Ca2AuCu (Fm-3m, no. 225) was studied in vdW-DF-cx, where its bulk modulus equals 57 GPa.

Within DFT (LDA), In2GeF4 (I4/mmm, no. 139) is found to have a bulk modulus of 44 GPa.